First-principles data

GGA-PBE predicts that the In_Si defect in SnSiC2 [#160] (sublattice concentration 1/7) has an a of 3.377 angstrom, a length of lattice vector c of 16.68 angstrom, an average distance from the impurity site to the 4 nearest atoms of 2.255 angstrom and a relative variation of the volume per atom of 2.765 %.
GGA-PBE gives MnCoNi2 [#47] (remark: doubtful) a net magnetic moment μ of 1.54 μB/atom.
LDA predicts that the Rh_Fe defect in loellingite FeAs2 (sublattice concentration 1/8) (remark: doubtful: it includes the strain energy of another functional's geometry) has an energy of substitution of -0.14 eV.
revPBE gives the O_i^× defect in InAl2P2As [#156] (24-atom host supercell, chemical potentials taken from the elemental phases) (remark: doubtful: it includes the strain energy of another functional's geometry) a defect formation enthalpy ΔH_f of -1.68 eV.